Simulation summary

Task: estimate the harmonic transition-state theory on rev-vdW-DF2 result for RuO2(ads) → RuO(ads) + O(ads) on Ru(0001) at an I precoverage of 5.9 nm⁻² (1.02 nm² cell) (remark: this method missed its lab check on clean surfaces' barriers; the barrier may be too high, as the path starts above the reactants' lowest state).
Answer: log10 of the forward rate constant in s⁻¹ (200 °C) 9.0, log10 of the forward rate constant in s⁻¹ (300 °C) 9.6, log10 of the forward rate constant in s⁻¹ (400 °C) 10.1 and log10 of the backward rate constant in s⁻¹ (300 °C, per site at unit coverages) 4.8

Q: What does harmonic transition-state theory on r²SCAN+rVV10//rev-vdW-DF2 give for the reaction Mo((CH3)3CN)2(N(CH3)2)2* → Mo((CH3)3CN)2(N(CH3)2)* + N(CH3)2* on Mo(110) precovered with 9.1 O per nm² (1.75 nm² cell) (remark: the same calculation in rev-vdW-DF2 missed its lab check on clean surfaces' barriers; the layer rearranges into a higher form than its reference, and a lower one may exist; the saddle has no imaginary mode on a rigid slab; may be too fast, as any rise to the separated fragments isn't counted)?
A: The log10 of the forward rate constant in s⁻¹ (200 °C) is 10.2, the log10 of the forward rate constant in s⁻¹ (300 °C) is 10.9 and the log10 of the forward rate constant in s⁻¹ (400 °C) is 11.3.

Task: estimate the harmonic transition-state theory on rev-vdW-DF2 result for ring-opening reaction of cyclo[CCHCHCHCH]* to adsorbed CHCHCHCHC over W(110) (remark: this method missed its lab check on barriers).
Answer: log10 of the forward rate constant in s⁻¹ (200 °C) 9.3, log10 of the forward rate constant in s⁻¹ (300 °C) 10.0, log10 of the forward rate constant in s⁻¹ (400 °C) 10.5 and log10 of the backward rate constant in s⁻¹ (300 °C) 0.5

Task: estimate the harmonic transition-state theory on optB88-vdW//rev-vdW-DF2 result for the reaction C2H2* → CHC* + H* on Al-terminated Al3Ti(110) (remark: the same calculation in rev-vdW-DF2 missed its lab check on barriers).
Answer: log10 of the forward rate constant in s⁻¹ (200 °C) 4.0, log10 of the forward rate constant in s⁻¹ (300 °C) 5.7, log10 of the forward rate constant in s⁻¹ (400 °C) 6.9, log10 of the backward rate constant in s⁻¹ (300 °C, per site at unit coverages) 9.3 and log10 of the reaction probability per collision from the gas (300 °C) 0.0

Task: estimate the harmonic transition-state theory on rev-vdW-DF2 result for the reaction PF* → F* + P* on Al/Co-terminated CoAl(110) (remark: this method missed its lab check on barriers; the saddle is mainly another motion than the bond's breaking).
Answer: log10 of the forward rate constant in s⁻¹ (200 °C) 10.8, log10 of the forward rate constant in s⁻¹ (300 °C) 11.1, log10 of the forward rate constant in s⁻¹ (400 °C) 11.3 and log10 of the backward rate constant in s⁻¹ (300 °C, per site at unit coverages) 7.2

Q: What does harmonic transition-state theory on rev-vdW-DF2 give for the reaction Ir(EtCp)(chd)* + O* → Ir(EtCp)* + cyclo[CH(O)CHCH2CH2CHCH]* on Ir(111) (chd: 1,3-cyclohexadiene) (remark: this method missed its lab check on barriers; the path may rise further; only an estimate, as no saddle converged)?
A: The log10 of the forward rate constant in s⁻¹ (200 °C, per site at unit coverages) is 1.9, the log10 of the forward rate constant in s⁻¹ (300 °C, per site at unit coverages) is 4.0, the log10 of the forward rate constant in s⁻¹ (400 °C, per site at unit coverages) is 5.5 and the log10 of the backward rate constant in s⁻¹ (300 °C, per site at unit coverages) is -17.6.

Task: estimate the harmonic transition-state theory on rev-vdW-DF2 result for Co(CH3)Cl(ads) → CoCl(ads) + CH3(ads) on Co(0001) (remark: this method missed its lab check on barriers).
Answer: log10 of the forward rate constant in s⁻¹ (200 °C) 8.3, log10 of the forward rate constant in s⁻¹ (300 °C) 9.1, log10 of the forward rate constant in s⁻¹ (400 °C) 9.7 and log10 of the backward rate constant in s⁻¹ (300 °C, per site at unit coverages) 8.9

Task: estimate the harmonic transition-state theory on RPBE//rev-vdW-DF2 result for the bond scission of adsorbed AlH(CH3)Br that gives AlHBr* and CH3* on the Al-terminated (110) surface of Al3Ta.
Answer: log10 of the forward rate constant in s⁻¹ (200 °C) 7.1, log10 of the forward rate constant in s⁻¹ (300 °C) 8.1, log10 of the forward rate constant in s⁻¹ (400 °C) 8.8, log10 of the backward rate constant in s⁻¹ (300 °C, per site at unit coverages) 12.5 and log10 of the reaction probability per collision from the gas (300 °C) 0.0

Q: What does harmonic transition-state theory on RPBE//rev-vdW-DF2 give for the reaction H2O* + O* → 2 OH* on Rh(111) (remark: a lower minimum lies just before the saddle)?
A: The log10 of the forward rate constant in s⁻¹ (200 °C, per site at unit coverages) is 6.7, the log10 of the forward rate constant in s⁻¹ (300 °C, per site at unit coverages) is 7.7 and the log10 of the forward rate constant in s⁻¹ (400 °C, per site at unit coverages) is 8.5.

Task: estimate the harmonic transition-state theory on r²SCAN+rVV10//rev-vdW-DF2 result for dissociation of adsorbed SiH3Cl into SiH2Cl* and H* on Si-terminated t-MoSi2(112) (tetragonal) (remark: the same calculation in rev-vdW-DF2 missed its lab check on barriers).
Answer: log10 of the forward rate constant in s⁻¹ (200 °C) 8.3, log10 of the forward rate constant in s⁻¹ (300 °C) 8.8, log10 of the forward rate constant in s⁻¹ (400 °C) 9.2, log10 of the backward rate constant in s⁻¹ (300 °C, per site at unit coverages) -1.3 and log10 of the reaction probability per collision from the gas (300 °C) -3.4

Q: What does harmonic transition-state theory on r²SCAN+rVV10//rev-vdW-DF2 give for the reaction Ir(acac)(CO)* → Ir(acac)* + CO* on Si-terminated IrSi(011) (axes b < a < c) (acac: acetylacetonate) (remark: the same calculation in rev-vdW-DF2 missed its lab check on barriers; the barrier may be far too high, as the path may not begin at the reactant's lowest pose)?
A: The log10 of the forward rate constant in s⁻¹ (200 °C) is -9.0, the log10 of the forward rate constant in s⁻¹ (300 °C) is -4.9, the log10 of the forward rate constant in s⁻¹ (400 °C) is -2.0 and the log10 of the backward rate constant in s⁻¹ (300 °C, per site at unit coverages) is 5.5.

Q: What does harmonic transition-state theory on optB88-vdW//rev-vdW-DF2 give for CH2CHCH* → C2H2* + CH2* on Si-terminated RhSi(011) (MnP type, lattice parameters b < a < c) (remark: the same calculation in rev-vdW-DF2 missed its lab check on barriers)?
A: The log10 of the forward rate constant in s⁻¹ (200 °C) is -4.8, the log10 of the forward rate constant in s⁻¹ (300 °C) is -1.7, the log10 of the forward rate constant in s⁻¹ (400 °C) is 0.5 and the log10 of the backward rate constant in s⁻¹ (300 °C, per site at unit coverages) is 3.7.

Q: What does harmonic transition-state theory on RPBE//rev-vdW-DF2 give for CH2NH(a) → CH2(a) + NH(a) on the Si-terminated (111) surface of TiSi2 with the C54 structure?
A: The log10 of the forward rate constant in s⁻¹ (200 °C) is 1.0, the log10 of the forward rate constant in s⁻¹ (300 °C) is 3.2, the log10 of the forward rate constant in s⁻¹ (400 °C) is 4.8, the log10 of the backward rate constant in s⁻¹ (300 °C, per site at unit coverages) is 1.5 and the log10 of the reaction probability per collision from the gas (300 °C) is -6.6.

Q: What does harmonic transition-state theory on r²SCAN+rVV10//rev-vdW-DF2 give for CH3N(CH2)CH3(ads) → CH3N(CH)CH3(ads) + H(ads) on RhAl(110) with mixed Al/Rh termination (remark: the same calculation in rev-vdW-DF2 missed its lab check on barriers)?
A: The log10 of the forward rate constant in s⁻¹ (200 °C) is 7.0, the log10 of the forward rate constant in s⁻¹ (300 °C) is 8.1, the log10 of the forward rate constant in s⁻¹ (400 °C) is 8.8 and the log10 of the backward rate constant in s⁻¹ (300 °C, per site at unit coverages) is 6.3.

Q: What does harmonic transition-state theory on r²SCAN+rVV10//rev-vdW-DF2 give for the reaction CH3CC* → CH2CC* + H* on Si-terminated NiSi2(111) (remark: the same calculation in rev-vdW-DF2 missed its lab check on barriers)?
A: The log10 of the forward rate constant in s⁻¹ (200 °C) is -0.8, the log10 of the forward rate constant in s⁻¹ (300 °C) is 1.5, the log10 of the forward rate constant in s⁻¹ (400 °C) is 3.1 and the log10 of the backward rate constant in s⁻¹ (300 °C, per site at unit coverages) is 1.5.

Q: What does harmonic transition-state theory on optB88-vdW//rev-vdW-DF2 give for dissociation of adsorbed CH3F into CH3* and F* on Si-terminated CoSi2(111) (remark: the same calculation in rev-vdW-DF2 missed its lab check on barriers; only an estimate, as no saddle converged)?
A: The log10 of the forward rate constant in s⁻¹ (200 °C) is 9.5, the log10 of the forward rate constant in s⁻¹ (300 °C) is 10.1, the log10 of the forward rate constant in s⁻¹ (400 °C) is 10.5, the log10 of the backward rate constant in s⁻¹ (300 °C, per site at unit coverages) is -5.1 and the log10 of the reaction probability per collision from the gas (300 °C) is -2.0.

Task: estimate the harmonic transition-state theory on RPBE//rev-vdW-DF2 result for the reaction Sc(N(CH3)2)* + H* → Sc* + HN(CH3)2* on Al/Sc-terminated Al3Sc(111) (remark: the saddle is only one stage's, and another may be higher; DFT didn't follow the whole path).
Answer: log10 of the forward rate constant in s⁻¹ (200 °C, per site at unit coverages) 3.3, log10 of the forward rate constant in s⁻¹ (300 °C, per site at unit coverages) 5.3, log10 of the forward rate constant in s⁻¹ (400 °C, per site at unit coverages) 6.6 and log10 of the backward rate constant in s⁻¹ (300 °C, per site at unit coverages) 12.8

Q: What does harmonic transition-state theory on rev-vdW-DF2 give for the elementary step CHCCHO* + * → CHCCH* + O* on Cu(111) (remark: this method missed its lab check on barriers)?
A: The log10 of the forward rate constant in s⁻¹ (200 °C) is -4.6, the log10 of the forward rate constant in s⁻¹ (300 °C) is -1.4, the log10 of the forward rate constant in s⁻¹ (400 °C) is 0.8, the log10 of the backward rate constant in s⁻¹ (300 °C, per site at unit coverages) is 5.1 and the log10 of the reaction probability per collision from the gas (300 °C) is -4.5.

Q: What does harmonic transition-state theory on rev-vdW-DF2 give for the reaction HI* + O* → OH* + I* on Al-terminated θ-CuAl2(001) (remark: this method missed its lab check on barriers)?
A: The log10 of the forward rate constant in s⁻¹ (200 °C, per site at unit coverages) is 10.8, the log10 of the forward rate constant in s⁻¹ (300 °C, per site at unit coverages) is 11.0 and the log10 of the forward rate constant in s⁻¹ (400 °C, per site at unit coverages) is 11.1.

Q: What does harmonic transition-state theory on RPBE//rev-vdW-DF2 give for the reaction CO* → C* + O* on Ni/Si-terminated NiSi(010) (axes b < a < c)?
A: The log10 of the forward rate constant in s⁻¹ (200 °C) is -3.1, the log10 of the forward rate constant in s⁻¹ (300 °C) is -0.5, the log10 of the forward rate constant in s⁻¹ (400 °C) is 1.3, the log10 of the backward rate constant in s⁻¹ (300 °C, per site at unit coverages) is -4.8 and the log10 of the reaction probability per collision from the gas (300 °C) is -9.0.

Task: estimate the harmonic transition-state theory on r²SCAN+rVV10//rev-vdW-DF2 result for TiH(NH)F(ads) → TiH(NH)(ads) + F(ads) on TiN(100) with mixed N/Ti termination (remark: the same calculation in rev-vdW-DF2 missed its lab check on barriers).
Answer: log10 of the forward rate constant in s⁻¹ (200 °C) -7.4, log10 of the forward rate constant in s⁻¹ (300 °C) -3.9, log10 of the forward rate constant in s⁻¹ (400 °C) -1.4 and log10 of the backward rate constant in s⁻¹ (300 °C, per site at unit coverages) 6.2

Task: estimate the harmonic transition-state theory on optB88-vdW//rev-vdW-DF2 result for the reaction Hf(N(CH3)2)2(NH)* → Hf(N(CH3)2)(NH)* + N(CH3)2* on Hf/N-terminated HfN(100) (remark: the same calculation in rev-vdW-DF2 missed its lab check on barriers; the program warned about an electronic state).
Answer: log10 of the forward rate constant in s⁻¹ (200 °C) -1.6, log10 of the forward rate constant in s⁻¹ (300 °C) 1.0, log10 of the forward rate constant in s⁻¹ (400 °C) 2.8 and log10 of the backward rate constant in s⁻¹ (300 °C, per site at unit coverages) 2.7

Task: estimate the harmonic transition-state theory on RPBE//rev-vdW-DF2 result for the reaction TaCp2* → Ta(cyclo[CCHCHCHCH])(Cp)* + H* on Si-terminated TaSi2(10-12) (remark: the surface itself rearranges).
Answer: log10 of the forward rate constant in s⁻¹ (200 °C) 7.6, log10 of the forward rate constant in s⁻¹ (300 °C) 8.5, log10 of the forward rate constant in s⁻¹ (400 °C) 9.1 and log10 of the backward rate constant in s⁻¹ (300 °C, per site at unit coverages) 1.4

Q: What does harmonic transition-state theory on rev-vdW-DF2 give for the reaction Ti(N(CH3)2)Cl2* → Ti(N(CH3)2)Cl* + Cl* on Al-terminated γ-TiAl(110) (remark: this method missed its lab check on barriers)?
A: The log10 of the forward rate constant in s⁻¹ (200 °C) is 8.0, the log10 of the forward rate constant in s⁻¹ (300 °C) is 8.9, the log10 of the forward rate constant in s⁻¹ (400 °C) is 9.6 and the log10 of the backward rate constant in s⁻¹ (300 °C, per site at unit coverages) is 11.9.